Simulation summary

An H atom (of a hydroxyl; nearest O at 0.973 and 2.18 Å; its O has Ga at 2.15 Å (which has 3 O), In at 2.30 Å (5 O), In at 2.40 Å (6 O)) at interstitial H (charge -1; as a hydroxyl; nearest metals In at 2.5 Å, Ga at 2.6 Å, Ga at 2.7 Å, In at 2.8 Å and Ga at 2.9 Å) in am-InGaZnO$_{4}$ was studied in HSE06 on r2SCAN geometries (remark: such values missed their lab check, which had only other elements; a learned potential made the glass; metals trap two of the electrons, and in HSE06 such forms are almost never as stable as charge +1), where its quadrupole coupling C_Q of ²H equals 0.280 MHz and its field-gradient asymmetry η equals 0.03.